We ran r2SCAN on Nb3Rh7 in C2/m and found that its net moment is 0.00 μB per atom.
We ran r2SCAN on LaPdTl in P-62m and found that its net moment is 0.00 μB per atom.
We ran r2SCAN+rVV10 on Al4GaSb5 in R3m and found that its net moment is 0.00 μB per atom.
When La5Si3O13 in P63/m is calculated with r2SCAN, the net moment is 0.00 μB per atom.
When ReTeSe in F-43m is calculated with r2SCAN+rVV10, the net moment is 0.00 μB per atom.
We ran r2SCAN on ReCs2F7 in C2/c (remark: the magnetic order is undecided) and found that its net moment is 0.20 μB per atom.
We ran r2SCAN+rVV10 on Cu2Ga2TeS3 in C2 and found that its net moment is 0.00 μB per atom.
When PtTeICl in P21/m is calculated with rev-vdW-DF2, the net moment is 0.00 μB per atom.
When BaPd2Sn in Pnma is calculated with r2SCAN+rVV10, the net moment is 0.00 μB per atom.
We ran r2SCAN on HgCu2GeSeS3 in Cm and found that its net moment is 0.00 μB per atom.
We ran r2SCAN on Cu6YO8I in Fm-3m (remark: the magnetic order is undecided) and found that its net moment is 0.25 μB per atom.
We ran r2SCAN on GaZnNa in Imm2 and found that its net moment is 0.00 μB per atom.